Simulation summary

| compound | system | theory | remark | EB(Ir 4f7/2) (EF = 0, calibrated to one experimental line) [eV] | binding energy offset of the iridium 4f7/2 photoemission peak from the substrate's own peak [eV] | initial-state contribution to the Ir 4f7/2 core-level shift relative to the substrate peak [eV] | core-hole screening contribution to the Ir 4f7/2 BE shift relative to the substrate signal [eV] |
|---|---|---|---|---|---|---|---|
| pristine Ir(111) | surface Ir atom (bonded to 9 Ir, and to N of the adsorbate; 0.2 Å above the adsorbate-free surface's top heavy atom) beside reacted N2O (split into N2 (on Ir) and O (on Ir)), coverage = 0.98/nm2 | r2SCAN ΔSCF on r2SCAN+rVV10 geometries | other products may be lower | 60.89 | 0.08 | -0.11 | 0.19 |